bare Mo(110) substrate, ordered monolayer of the carboxylic acid C19H38O2 (R-COOH → RCOO* + ½ H2, R = octadecyl), packing density 4.09 molecules/nm², 2 per supercell; rev-vdW-DF2 (remark: not checked against measurements); WF of the uncoated surface: 4.83 eV
bare Cu(100), ordered monolayer of the thiol C4H10S (R-SH → RS* + ½ H2, R = butyl), 5.26 molecules per nm², 2 per cell; BEEF-vdW on rev-vdW-DF2 geometries (remark: not checked against measurements); WF of the uncoated surface: 4.74 eV
bare W(110) substrate, ordered monolayer of the alcohol C4H10O (R-OH → RO* + ½ H2, R = butyl), packing density 4.72 molecules/nm², 1 per supercell; optB88-vdW on rev-vdW-DF2 geometries (remark: not checked against measurements; noisy by about 0.05 eV); WF of the uncoated surface: 5.07 eV
bare TiN(100), ordered monolayer of the sulfonic acid C12H26O3S (R-SO3H → RSO3* + ½ H2, R = dodecyl), 3.2 molecules per nm², 2 per cell; optB88-vdW on rev-vdW-DF2 geometries (remark: not checked against measurements; noisy by about 0.05 eV); WF of the uncoated surface: 3.19 eV